* beta-silicon nitride, C–B complex (CSi–BSi), charge 0, spin 1/2, about C1 symmetry, nucleus: N with 3 Si at 1.73 Å, 2.8 Å from the atom with the most spin: hybrid DFT (HSE06) ¹⁴N principal hyperfine coupling constant (smallest in magnitude) 0.20 MHz, intermediate-magnitude principal value of the ¹⁴N hyperfine tensor 0.23 MHz, ¹⁴N hyperfine A-tensor eigenvalue with the largest absolute value 3.54 MHz, core-polarization contribution to the ¹⁴N isotropic hyperfine coupling constant -0.89 MHz
* wurtzite gallium nitride (P63mc, hexagonal), Fe in an interstitial position (Fe_i), charge +1, spin 3/2, about C3v symmetry, nucleus: N with 4 Ga at 1.95 to 2.00 Å, 2.47 Å from the atom with the most spin, mean of 3 alike: hybrid DFT (HSE06) ¹⁴N principal hyperfine coupling constant (smallest in magnitude) 4.45 MHz, intermediate-magnitude principal value of the ¹⁴N hyperfine tensor 4.71 MHz, ¹⁴N hyperfine A-tensor eigenvalue with the largest absolute value 6.89 MHz, core-polarization contribution to the ¹⁴N isotropic hyperfine coupling constant -0.32 MHz
* wurtzite aluminum nitride, Ge at the N position (GeN), charge +1, spin 1, about Cs symmetry, nucleus: N with 4 Al at 1.87 to 1.91 Å, 3.14 Å from the atom with the most spin, mean of 2 alike: hybrid DFT (HSE06) ¹⁴N principal hyperfine coupling constant (smallest in magnitude) 4.50 MHz, intermediate-magnitude principal value of the ¹⁴N hyperfine tensor 4.52 MHz, ¹⁴N hyperfine A-tensor eigenvalue with the largest absolute value 10.7 MHz, core-polarization contribution to the ¹⁴N isotropic hyperfine coupling constant -1.92 MHz
* corundum (alumina), N–C complex (NO–CO), charge 0, spin 1/2, about C1 symmetry, nucleus: N with 1 C at 1.54 Å and 3 Al at 1.84 to 1.95 Å, part of the defect, 1.54 Å from the atom with the most spin: hybrid DFT (HSE06) ¹⁴N principal hyperfine coupling constant (smallest in magnitude) -3.67 MHz, intermediate-magnitude principal value of the ¹⁴N hyperfine tensor -4.30 MHz, ¹⁴N hyperfine A-tensor eigenvalue with the largest absolute value 10.6 MHz, core-polarization contribution to the ¹⁴N isotropic hyperfine coupling constant -3.87 MHz
* IGZO (InGaZnO4) (P2/m, monoclinic), vacancy–N complex (VO–NO), Ga and Zn ordered in rows, charge 0, spin 1/2, on the O site with 2 Ga and 2 Zn at a mean 1.99 Å and the O site with 2 Ga and 2 Zn at a mean 2.03 Å, about C1 symmetry, nucleus: N with 2 Ga at 1.86 to 1.92 Å and 2 Zn at 1.98 to 2.00 Å, part of the defect, 3.77 Å from the atom with the most spin: hybrid DFT (HSE06) (remark: this charge is never the stable one) ¹⁴N principal hyperfine coupling constant (smallest in magnitude) 15.8 MHz, intermediate-magnitude principal value of the ¹⁴N hyperfine tensor 15.9 MHz, ¹⁴N hyperfine A-tensor eigenvalue with the largest absolute value 24.2 MHz, core-polarization contribution to the ¹⁴N isotropic hyperfine coupling constant -2.45 MHz
* disilicon dinitride oxide (Si2N2O) (Cmc21, orthorhombic), H–O complex (H_i–O_N), charge -1, spin 1/2, about C1 symmetry, nucleus: N with 3 Si at 1.72 to 1.81 Å, 3.58 Å from the atom with the most spin: hybrid DFT (HSE06) (remark: this charge is never the stable one) ¹⁴N principal hyperfine coupling constant (smallest in magnitude) 13.1 MHz, intermediate-magnitude principal value of the ¹⁴N hyperfine tensor 13.4 MHz, ¹⁴N hyperfine A-tensor eigenvalue with the largest absolute value 15.6 MHz, core-polarization contribution to the ¹⁴N isotropic hyperfine coupling constant -0.26 MHz
* β-Ga2O3 (C2/m), N on O's site next to a vacancy of Ga, charge -1, spin 1/2, on the Ga site with 4 O at a mean 1.84 Å and the O site with 3 Ga at a mean 1.87 Å, about C1 symmetry, nucleus: N with 1 O at 1.34 Å and 2 Ga at 1.93 to 2.12 Å, part of the defect and with the most spin: hybrid DFT (HSE06) (remark: this charge is never the stable one) ¹⁴N principal hyperfine coupling constant (smallest in magnitude) -2.02 MHz, intermediate-magnitude principal value of the ¹⁴N hyperfine tensor -4.68 MHz, ¹⁴N hyperfine A-tensor eigenvalue with the largest absolute value 100 MHz, core-polarization contribution to the ¹⁴N isotropic hyperfine coupling constant -34.7 MHz
* diamond cubic silicon, N–Al complex (NSi–AlSi), charge -1, spin 1/2, about Cs symmetry, nucleus: N with 2 Si at 1.79 Å and 1 Al at 1.95 Å, part of the defect, 3.03 Å from the atom with the most spin: hybrid DFT (HSE06) ¹⁴N principal hyperfine coupling constant (smallest in magnitude) 34.4 MHz, intermediate-magnitude principal value of the ¹⁴N hyperfine tensor 34.4 MHz, ¹⁴N hyperfine A-tensor eigenvalue with the largest absolute value 43.3 MHz, core-polarization contribution to the ¹⁴N isotropic hyperfine coupling constant -2.35 MHz
* h-BN (P63/mmc), vacancy of N, at the measured lattice, charge 0, spin 1/2, about Cs symmetry, nucleus: N with 3 B at 1.44 to 1.46 Å, 1.44 Å from the atom with the most spin, mean of 2 alike: hybrid DFT (HSE06) ¹⁴N principal hyperfine coupling constant (smallest in magnitude) 4.21 MHz, intermediate-magnitude principal value of the ¹⁴N hyperfine tensor 4.79 MHz, ¹⁴N hyperfine A-tensor eigenvalue with the largest absolute value 7.02 MHz, core-polarization contribution to the ¹⁴N isotropic hyperfine coupling constant -0.01 MHz
* α-quartz SiO2 (P3221), Ge on Si's site next to N on O's site, charge +1, spin 1, about C1 symmetry, nucleus: N with 1 Si at 1.81 Å and 1 Ge at 1.90 Å, part of the defect and with the most spin: hybrid DFT (HSE06) ¹⁴N principal hyperfine coupling constant (smallest in magnitude) -15.3 MHz, intermediate-magnitude principal value of the ¹⁴N hyperfine tensor 50.4 MHz, ¹⁴N hyperfine A-tensor eigenvalue with the largest absolute value 51.8 MHz, core-polarization contribution to the ¹⁴N isotropic hyperfine coupling constant -44.1 MHz
* zinc blende Si0.5Ge0.5 (F-43m, cubic), N at the Si position (NSi), an ordered alloy, charge 0, spin 1/2, about Td symmetry, nucleus: N with 4 Ge at 2.11 to 2.13 Å, part of the defect, 2.11 Å from the atom with the most spin: hybrid DFT (HSE06) ¹⁴N principal hyperfine coupling constant (smallest in magnitude) 221 MHz, intermediate-magnitude principal value of the ¹⁴N hyperfine tensor 221 MHz, ¹⁴N hyperfine A-tensor eigenvalue with the largest absolute value 221 MHz, core-polarization contribution to the ¹⁴N isotropic hyperfine coupling constant 6.83 MHz
* B4 zinc oxide, vacancy–N complex (VZn–NO), charge +1, spin 1, about C1 symmetry, nucleus: N with 1 O at 1.24 Å and 3 Zn at 2.14 to 2.19 Å, part of the defect and with the most spin: hybrid DFT (HSE06) ¹⁴N principal hyperfine coupling constant (smallest in magnitude) -12.7 MHz, intermediate-magnitude principal value of the ¹⁴N hyperfine tensor 23.1 MHz, ¹⁴N hyperfine A-tensor eigenvalue with the largest absolute value 24.1 MHz, core-polarization contribution to the ¹⁴N isotropic hyperfine coupling constant -23.3 MHz